Simulation summary

With r2SCAN+rVV10 with HSE06 band edges, we obtain for the zirconium(0001)/1L-WS2 contact (remark: this method failed a lab check: a barrier's change between two contacts, against spectra) an Ec − EF at the interface of 0.772 eV and an EF − Ev at the interface of 1.295 eV.